r²SCAN+rVV10 predicts that atomic N adsorbed on α-cristobalite SiO2(101) with 4.9 Si-H per nm² (coverage 0.61 per nm², reacted: NH (with H from the surface, on Si)) (remark: not checked against measurements; other products may be lower) has a ΔE_ads, reactive, from the gas phase (exothermic < 0) of -3.71 eV.
PBEsol on HSE06 geometries predicts that the La–Mg complex (LaHf–MgHf) in hafnium dioxide in Pca21 (charge 0, spin 1/2, about C1 symmetry, nucleus: Hf with 7 O at 2.02 to 2.25 Å, 4.59 Å from the atom with the most spin) (remark: the electron may be partly the host's own; the isotropic part lacks core polarization) has a ¹⁷⁷Hf isotropic hyperfine parameter a_iso of 3.97 MHz and a ¹⁷⁷Hf dipolar HFC A_dip (A∥ = A_iso + 2A_dip) of 1.64 MHz.